amorphous SiO2 with 4.1 OH/nm², reaction O-H* + O-SiH2I* → (O)2SiH2* + HI (later ligand exchange; following O-H* + SiH2I2 → O-SiH2I* + HI; the grafted Si is bonded to one O of the surface), 1.45 nm² cell / transition-state theory on HSE06-D3(BJ)//r2SCAN+rVV10 (remark: r2SCAN+rVV10 missed its lab check on barriers; one patch of a glass that a learned potential made) / log10 of the rate constant of crossing the barrier in s⁻¹ (100 °C): 1.4 / log10 of the rate constant of crossing the barrier in s⁻¹ (200 °C): 3.4 / log10 of the rate constant of crossing the barrier in s⁻¹ (300 °C): 4.7 / log10 of the rate constant of crossing the barrier in s⁻¹ (400 °C): 5.6